Calculated properties

With r2SCAN-D4//ωB97X-D3(BJ), we obtain for the gas-phase adduct of Ni(PF₃)₃ with Si₂H₆ preceding oxidative addition to form Ni(SiH₃)₂(PF₃)₃ (in the singlet electronic state) (remark: not checked against measurements) an enthalpy at 298 K relative to the separated reactants of -94.2 kJ/mol. Calculations on the gas-phase adduct of CoCl₂ with HCl preceding oxidative addition to form CoHCl₃ (quartet spin state) with r2SCAN-D4//ωB97X-D3(BJ) (remark: not checked against measurements) yield an enthalpy at 298 K relative to the separated reactants of -35.0 kJ/mol. With r2SCAN-D4//ωB97X-D3(BJ), we obtain for an intermediate of the gas-phase reaction Al(CH3CH(CH3)O)(CH3)2 + Si(OH)(OSiH3)3 → Al(CH3)2(OH) + Si(OSiH3)3(OCH(CH3)2) (singlet, with both the old and the new bonds; second reactant: a molecular model of a lone silanol; surface modeled: silica) (remark: not checked against measurements) an enthalpy at 298 K relative to the separated reactants of -113.1 kJ/mol. With ωB97M-V//ωB97X-D3(BJ), we obtain for the reactant complex of the gas-phase protolysis MoO2Cl2 + (CH3)2NNH2 → MoO2(CH3N(CH3)NH)Cl + HCl (singlet) (remark: not checked against measurements) an enthalpy at 298 K relative to the separated reactants of -88.1 kJ/mol. Calculations on the reactant complex of the gas-phase reaction HfCpCl3 + Si(OCH3)(OSiH3)3 → Hf(CH3O)CpCl2 + SiCl(OSiH3)3 (singlet; second reactant: a molecular model of a methoxy group; surface modeled: silica) with PBE0-D3(BJ)//ωB97X-D3(BJ) (remark: not checked against measurements) yield an enthalpy at 298 K relative to the separated reactants of -57.8 kJ/mol. Calculations on an intermediate of the gas-phase ligand exchange Ru(Me-amd)2(CO)2 + AlH3 → RuH(Me-amd)(CO)2 + AlH2(Me-amd) (singlet, with both the old and the new bonds; Me-amd: N,N'-dimethylacetamidinate) with ωB97M-V//ωB97X-D3(BJ) (remark: not checked against measurements) yield an enthalpy at 298 K relative to the separated reactants of -222.4 kJ/mol. With ωB97M-V//ωB97X-D3(BJ), we obtain for an intermediate in the insertion CrO₂Cl₂(g) + SiH₂(g) → CrO₂(SiH₂Cl)Cl(g) (spin singlet, original and newly formed bonds coexisting) (remark: not checked against measurements) an enthalpy at 298 K relative to the separated reactants of -91.5 kJ/mol. With r2SCAN-D4//ωB97X-D3(BJ), we obtain for the reactant complex of the gas-phase ligand exchange SiH3N(CH3)2 + AlI3 → SiH3I + Al(N(CH3)2)I2 (in the singlet electronic state) (remark: not checked against measurements) an enthalpy at 298 K relative to the separated reactants of -132.8 kJ/mol. With r2SCAN-D4//ωB97X-D3(BJ), we obtain for the association complex formed by Al(CH₃)₂Cl and BH₃ in the gas phase before they exchange ligands to yield AlH(CH₃)₂ and BH₂Cl (in the singlet electronic state) (remark: not checked against measurements) an enthalpy at 298 K relative to the separated reactants of -137.1 kJ/mol. With PW6B95-D3(BJ)//ωB97X-D3(BJ), we obtain for the product complex for the gas-phase ligand-exchange reaction Ga(CH₃)₃ + BH₃ → GaH(CH₃)₂ + BH₂CH₃ (in the singlet electronic state) (remark: not checked against measurements) an enthalpy at 298 K relative to the separated reactants of -149.3 kJ/mol. With r2SCAN-D4//ωB97X-D3(BJ), we obtain for the product complex of the gas-phase protolysis SiH3N(CH3)2 + HCOOH → SiH3OCHO + HN(CH3)2 (singlet) (remark: not checked against measurements) an enthalpy at 298 K relative to the separated reactants of -76.4 kJ/mol. With ωB97M-V//ωB97X-D3(BJ), we obtain for the reactant complex of the gas-phase ligand exchange Si(CH3)3(N(CH3)2) + Al(CH3)3 → Si(CH3)4 + Al(N(CH3)2)(CH3)2 (in the singlet electronic state) (remark: not checked against measurements) an enthalpy at 298 K relative to the separated reactants of -102.3 kJ/mol. Calculations on the reactant complex of the gas-phase abstraction CuCl + SiCl3 → Cu + SiCl4 (doublet) with ωB97M-V//ωB97X-D3(BJ) (remark: not checked against measurements) yield an enthalpy at 298 K relative to the separated reactants of -119.0 kJ/mol. With PBE0-D3(BJ)//ωB97X-D3(BJ), we obtain for the entrance-channel complex of the gas-phase HfI₄ + CH₃ → HfI₃ + CH₃I abstraction (S = 1/2) (remark: not checked against measurements; strong spin-orbit coupling is left out) an enthalpy at 298 K relative to the separated reactants of -17.5 kJ/mol. With r2SCAN-D4//ωB97X-D3(BJ), we obtain for the reactant complex of the gas-phase ligand exchange IrCp(CO)2 + AlH3 → IrH(CO)2 + AlH2Cp (in the singlet electronic state) (remark: not checked against measurements) an enthalpy at 298 K relative to the separated reactants of -80.3 kJ/mol. With PW6B95-D3(BJ)//ωB97X-D3(BJ), we obtain for the product complex of the gas-phase protolysis Mo(CH2CHCH2)Cp(CO)2 + CH3OH → Mo(CH2CHCH2)(CH3O)(CO)2 + CpH (in the singlet electronic state) (remark: not checked against measurements) an enthalpy at 298 K relative to the separated reactants of 123.8 kJ/mol.